- reduced-density amorphous InGaZnO4 (ρ = 5.53 g cm⁻³), O atom (bonded to 1 In, 1 Ga and 2 Zn at 1.90 to 2.32 Å), defect-free quenched configuration #1: r2SCAN with semicore states (remark: such values missed their lab check; a learned potential made the glass; the sign means little, as η is near 1) quadrupole coupling C_Q of ¹⁷O -1.02 MHz